Calculations on ZrTaSnS6 (P3m1) (at 3 GPa) with TM yield a N(E) within ~0.2 eV of E_F of 0.280 states/eV per atom.
Calculations on tetragonal calcium tungstate (shear strain of +2.25% between the [110] and [001] directions) with GGA-PBEsol yield a calculated smallest direct gap of 4.092 eV.
With GGA-PBEsol, we obtain for NaLi2YP2 (P-3m1, no. 164) an effective mass of electrons of 0.41 m0.
With HSE06, we obtain for CsSrCO3F (P-6m2, no. 187) a calculated bandgap energy of 6.1 eV.
Calculations on SrAg2Sn2 (I4/mmm, no. 139) with TM yield an E_form of -0.4 eV/atom.
Calculations on NbTiSi (I4/mmm, no. 139) with HSE06 yield an E_form of -0.7 eV/atom.
With r²SCAN, we obtain for RhNi2Co3 (P4/mmm) (remark: without LO-TO splitting) a highest phonon wavenumber at q = 0 (without LO–TO splitting) of 264 cm^-1.
With rSCAN, we obtain for Ta4WC2N3 (P3m1) an average volume per atom of 11 Å³/atom.